DFT results

IrRh2In3, slab model of the (010) surface, t_film ≈ 13 Å, surface ∥ parent {110}_cubic, outermost In → Ga by PBEsol → mean density of states in a window of roughly ±0.2 eV centred on E_F 0.572 states/eV per atom
CaNbRh2(110) surface (space group No. 123), 11.1-Å-thick slab by PBEsol → specific surface energy 1.4 J/m2